Calculated properties

Within MACE-MPA-0 (machine-learned potential), B2 CoAl in Pm-3m (+2% biaxial strain in the (111) plane) (remark: without LO-TO splitting) is found to have an ω_max(Γ) of 293 1/cm.
Within SevenNet-l3i5 (machine-learned potential), Zr₅TaIr₂ in P4̄m2 is found to have a volume per atom of 19.6 Å3/atom.
Within HSE06, SrGaInS₄ in P4/nbm is found to have a second-order elastic constant C13 of 14.04 GPa, a second-order elastic constant C33 of 115.6 GPa, a second-order elastic constant C44 of 15.67 GPa, a VRH Poisson's ratio of 0.257, a longitudinal sound velocity v_l (polycrystalline) of 3.952 km s⁻¹ and a shear sound speed (polycrystalline) of 2.261 km s⁻¹.
Ca₅Sb₂OTe in P4/mmm was studied in SevenNet-0 (machine-learned potential), where its ΔH_f equals -1.63 eV/atom.
Within PBEsol, D0c Pt₃Al is found to have a mean density of states in a window of roughly ±0.4 eV centred on E_F of 0.518 states/eV per atom.
Within LDA, Mg₂PbSnSe₄ in P2/m (lattice parameters set to Mg₂PbSnS₄ values) is found to have a calculated E_g of 0.00 eV.
Within PBEsol, platinum(II) sulfide in P4₂/mmc (at 3 GPa) (remark: without LO-TO splitting) is found to have an ω_max(Γ) of 488 1/cm.
Within r2SCAN, InGaCdO₄ in R3m (lattice parameters set to InGaZnO₄ values) (remark: without LO-TO splitting) is found to have an ω_max(Γ) of 735 1/cm.